First-principles data

Q: What does r2SCAN+rVV10//rev-vdW-DF2 give for hfac adsorbed on Ru(0001) (hfac: hexafluoroacetylacetonate) (remark: the same calculation in rev-vdW-DF2 missed its lab check)?
A: The formation energy w.r.t. H₂O(g) + CH₄(g) + HF(g) + H₂(g) is 7.88 eV.

Q: What does RPBE//rev-vdW-DF2 give for Ta(HN(CH3)2)(N(CH3)2)4N adsorbed on N-terminated ε-TaN(10-11) (remark: the same calculation in rev-vdW-DF2 missed its lab check; some starts fell apart, so it may be short-lived)?
A: The E_form using solid Ta and CH₄, NH₃ and H₂ gases as references is 11.03 eV.